Calculated properties

Compound & Symmetry & Case & measured & Method & Remark & Result \\
\hline
unsupported 8-cation-layer ZrO$_2$ (112) slab cleaved from the tetragonal P42/nmc phase & - & indexed on a 3.6 × 3.6 × 5.2 Å cell, at -3% biaxial strain, bare & - & r2SCAN+rVV10 & not checked against measurements; it may have no barrier to the lower form; only metastable & surface energy (mean of both faces, relative to the equally strained crystal) 1.86 J/m2; energy relative to the bulk monoclinic (P21/c) phase without strain 629.3 meV per cation; energy above the lowest structure found for this film 10 meV per cation; magnitude of the difference between its faces' vacuum levels 0.00 eV \\
molybdenum (Mo) & Im$\bar{3}$m & (833) slab, unreconstructed, vicinal to (211) & Mo (Im-3m): mean surface energy 1.96 J/m² (solid-vapor, at the melting point) & r2SCAN+rVV10 on rescaled PBEsol geometries & not checked against measurements & surface energy 3.64 J/m2 \\
a free-standing (111) film of 5 cation layers cut from polar orthorhombic (Pca21) Hf0.5Zr0.5O2 & - & polar axis c, Hf and Zr in alternate planes, with 1 × (F⁻ added on the positive face and O replaced by F on the negative face) per 45 Å² cell & - & r2SCAN on r2SCAN+rVV10 geometries & not checked against measurements & surface energy (mean of both faces, relative to the crystal and free HF and H2O at 0 K) 0.83 J/m2; energy relative to the bulk monoclinic (P21/c) phase and free HF and H2O at 0 K 289.5 meV per cation; energy of the crystal that it was cut from relative to the bulk monoclinic (P21/c) phase 54.6 meV per cation; energy change from the bare film (per pair of charges put on the faces, taking up HF and giving off H2O, negative if favorable) -3.312 eV; vacuum level at the polarization's positive face minus that at its negative face 0.50 eV \\
free-standing (111) slab of monoclinic (P21/c) HfO$_2$ with 5 cation layers & - & with 6 H2O taken up on each face per 49 Å² cell & - & one-shot HSE06 on r2SCAN+rVV10 orbitals and geometries & the same calculation in r2SCAN+rVV10 missed its lab check & surface energy (mean of both faces, relative to the crystal and free H2O at 0 K) -0.43 J/m2; energy change from the bare film (per H2O taken up, negative if favorable) -0.901 eV \\
6-cation-layer unsupported (112) slab of anatase TiO$_2$ (space group I41/amd) & - & with 3 HF taken up on each face per 29 Å² cell & - & PBEsol on r2SCAN+rVV10 geometries & not checked against measurements & surface energy (mean of both faces, relative to the crystal and free HF at 0 K) -1.04 J/m2; energy change from the bare film (per HF taken up, negative if favorable) -1.163 eV \\
free-standing SnO$_2$ in the rutile structure (P42/mnm, (100) slab, thickness = 6 cation layers) & - & 2×1 cell, with 1 NH3 taken up on each face per 30 Å² cell & - & r2SCAN on r2SCAN+rVV10 geometries & not checked against measurements & surface energy (mean of both faces, relative to the crystal and free NH3 at 0 K) 0.57 J/m2; energy relative to the bulk rutile (P42/mnm) phase and free NH3 at 0 K 180.8 meV per cation; energy change from the bare film (per NH3 taken up, negative if favorable) -1.671 eV \\
a free-standing (0001) film of 7 cation layers cut from wurtzite (P63mc) AlN & - & 2×2 cell, with 3 × (OH⁻ added on the positive face and H⁺ added on the negative face) per 33 Å² cell & - & LDA on r2SCAN+rVV10 geometries & not checked against measurements & surface energy (mean of both faces, relative to the crystal and free H2O at 0 K) -0.22 J/m2; energy relative to the bulk wurtzite (P63mc) phase and free H2O at 0 K -32.8 meV per cation; energy change from the bare film (per pair of charges put on the faces, taking up H2O, negative if favorable) -5.514 eV \\
NiSi2 & Fm-3m & (310) surface & - & rev-vdW-DF2 & not checked against measurements; in this method the crystal is unstable against its neighbouring phases & surface energy 1.49 J/m2 \\
tungsten disilicide (WSi$_2$) & - & (3 2 $\bar{1}$) face, C11b structure, unreconstructed, vicinal to (110), second lowest-energy edge termination in PBEsol at midway chemical potentials, whose least coordinated atom is Si with 5 neighbours, with 1 more Si atom per period than the crystal and its terraces would have & - & PBEsol & not checked against measurements & surface energy (chemical potentials midway between the pure elements' limits) 2.66 J/m2 \\
ruthenium aluminide (RuAl) & Pm$\bar{3}$m & (430) slab, unreconstructed, vicinal to (110), second lowest-energy edge termination in PBEsol at midway chemical potentials, whose least coordinated atom is Ru with 8 neighbours, with 0.5 fewer Al atoms per period than the crystal and its terraces would have & - & RPBE on rescaled PBEsol geometries & not checked against measurements & surface energy (chemical potentials midway between the pure elements' limits) 2.44 J/m2 \\
a free-standing (001) film of 7 cation layers cut from rutile (P42/mnm) GeO2 & - & bare & - & HSE06 on r2SCAN+rVV10 geometries & not checked against measurements & surface energy (mean of both faces) 2.22 J/m2; energy relative to the bulk rutile (P42/mnm) phase 768.2 meV per cation; magnitude of the difference between its faces' vacuum levels 0.00 eV \\
VSi2 & P6222 & (11-22) surface, outer planes as cut: VSi2/VSi2/VSi/Si at depths of 0.0/0.3/1.5/1.6 Å & - & rev-vdW-DF2 & not checked against measurements & surface energy 2.40 J/m2 \\